Compound	Space group	Case	Functional	Remark	Lowest optical phonon frequency at Γ (imaginary shown as negative) [cm⁻¹]
BiFeLa2O6	R-3, #148	-	PBE	not the ground state	81.67
NiGe2	P-3m1, #164	-	MACE-MPA-0 (machine-learned potential)	-	78.12
half-Heusler ZrNiSn	F-43m	-1% biaxial strain in the (001) plane	LDA	-	200.7
3C-SiC	F-43m, #216	-3% biaxial strain in the (001) plane, other dimensions held	non-SCC DFTB (tight binding)	-	953.3